{"compound": "gas-phase dissociative electron attachment e⁻ + SnEt3 → SnEt2⁻ + C2H5", "method": "PBE0-D3(BJ)//ωB97X-D3(BJ)", "remark": "not checked against measurements", "minimum energy thermochemically required for the reaction at 0 K [eV]": 0.66}
{"compound": "the gas-phase dissociative electron attachment e⁻ + Cp → C5H4⁻ (SMILES [C]1C=CC=C1) + H", "system": "parent molecule: cyclopentadienyl radical", "method": "B2GP-PLYP-D3(BJ)//ωB97X-D3(BJ)", "remark": "not checked against measurements", "minimum energy thermochemically required for the reaction at 0 K [eV]": 3.01}
{"compound": "the gas-phase ion-pair formation e⁻ + MnCpF → MnF⁺ + Cp⁻ + e⁻", "method": "ωB97M-V//ωB97X-D3(BJ)", "remark": "not checked against measurements", "minimum energy thermochemically required for the reaction at 0 K [eV]": 9.49}
{"compound": "dissociative ionization of gaseous TaFCl2 into TaCl2 + F⁺ + 2 e⁻ by electron impact", "method": "CCSD(T)//ωB97X-D3(BJ)", "remark": "not checked against measurements; a ground state's spin is unsure", "minimum energy thermochemically required for the reaction at 0 K [eV]": 23.74}
{"compound": "Cl-loss channel forming GeCl2(OAc)⁻ in DEA to gaseous GeCl3(OAc)", "method": "PBE0-D3(BJ)//ωB97X-D3(BJ)", "remark": "not checked against measurements", "minimum energy thermochemically required for the reaction at 0 K [eV]": 0.07}
{"compound": "gas-phase ion-pair formation e⁻ + MoCpCl2 → MoCpCl⁺ + Cl⁻ + e⁻", "method": "B2GP-PLYP-D3(BJ)//ωB97X-D3(BJ)", "remark": "not checked against measurements", "minimum energy thermochemically required for the reaction at 0 K [eV]": 6.87}
{"compound": "gas-phase electron-impact dissociative ionization e + Ru(CO)2(N2) → Ru(CO)(N2)⁺ + CO + 2e", "method": "B2GP-PLYP-D3(BJ)//ωB97X-D3(BJ)", "remark": "not checked against measurements", "minimum energy thermochemically required for the reaction at 0 K [eV]": 9.67}
{"compound": "the gas-phase dissociative ionization e⁻ + Hf(OMe)4(CO) → Hf(OMe)4 + CO⁺ + 2 e⁻", "method": "r2SCAN-D4//ωB97X-D3(BJ)", "remark": "not checked against measurements", "minimum energy thermochemically required for the reaction at 0 K [eV]": 13.95}
{"compound": "gas-phase dissociative ionization e⁻ + Mo(iPr)Cl5 → MoCl5⁺ + iPr + 2 e⁻", "method": "PBE0-D3(BJ)//ωB97X-D3(BJ)", "remark": "not checked against measurements", "minimum energy thermochemically required for the reaction at 0 K [eV]": 9.59}
{"compound": "the gas-phase dissociative ionization e⁻ + RuO(OH) → Ru(OH) + O⁺ + 2 e⁻", "method": "PBE0-D3(BJ)//ωB97X-D3(BJ)", "remark": "not checked against measurements; a ground state's spin is unsure", "minimum energy thermochemically required for the reaction at 0 K [eV]": 18.85}
{"compound": "electron-induced heterolytic cleavage SiClBr → SiBr⁺ + Cl⁻ in the gas phase", "method": "ωB97M-V//ωB97X-D3(BJ)", "remark": "not checked against measurements", "minimum energy thermochemically required for the reaction at 0 K [eV]": 8.00}
{"compound": "gas-phase ion-pair formation e⁻ + MoF5(NHtBu) → MoF5⁻ + NHtBu⁺ (rearranged) + e⁻", "method": "r2SCAN-D4//ωB97X-D3(BJ)", "remark": "not checked against measurements", "minimum energy thermochemically required for the reaction at 0 K [eV]": 4.53}